Computed values

## InAl4As3Sb2 (Cm, monoclinic), neutral In_As (site 2 of 3), 30 atoms/cell
HLE16 results
largest single-site spin moment (m_max): 0.372 μ_B

## double perovskite barium holmium niobate
r2SCAN-L results
largest single-site spin moment (m_max): 3.820 μ_B

## InSn11O6F6Br6 (P1, triclinic)
r²SCAN results
largest single-site spin moment (m_max): 0.410 μ_B

## LaMoO4 (I41/amd)
PBEsol+SOC results
largest single-site spin moment (m_max): 0.655 μ_B
maximum absolute m_orb over all atomic sites: 0.085 μ_B

## KSmF4 (Pnma, orthorhombic)
PBEsol results
largest single-site spin moment (m_max): 4.864 μ_B

## MoMnAs (F-43m), (110) surface, 11.9 Å film
r²SCAN results
remark: doubtful
largest single-site spin moment (m_max): 3.144 μ_B

## Pt3Al (I4/mcm, tetragonal), Co_Al, site fraction 1/8
r²SCAN results
largest single-site spin moment (m_max): 2.436 μ_B

## Nb6MnAl (Pm-3), neutral Al-on-Nb antisite, 32-atom cell
rMS-RPBEl results
remark: doubtful
largest single-site spin moment (m_max): 2.389 μ_B

## AgAlO2 (Pna21), Ru substituting for Ag, 1 in 8
r²SCAN results
largest single-site spin moment (m_max): 2.413 μ_B

## Zn14FeS6Se9 (P1, triclinic)
PBEsol results
largest single-site spin moment (m_max): 3.138 μ_B

## MgV2O5 (Cmcm, orthorhombic)
AM05 results
largest single-site spin moment (m_max): 0.989 μ_B

## Li17CoO18 (R3m, rhombohedral), distant dopant pair
r²SCAN results
remark: doubtful: two programs disagree under PBEsol
largest single-site spin moment (m_max): 3.023 μ_B
pair interaction energy E_int (negative values indicate attraction): -4.019 eV

## RbMnVCl6 (P312), (11-20) surface, 9.5 Å film
r²SCAN results
largest single-site spin moment (m_max): 4.568 μ_B

## MnCo3Ga4 (P4/mmm, tetragonal), Ir_Co (8-fold site), site fraction 1/12
GAM results
remark: doubtful
largest single-site spin moment (m_max): 3.277 μ_B

## Fr2CrSe2 (Ibam, orthorhombic)
HSE06 results
largest single-site spin moment (m_max): 3.575 μ_B

## Mg4VO5 (I4/m, tetragonal)
N12-SX results
remark: not the ground state
largest single-site spin moment (m_max): 2.594 μ_B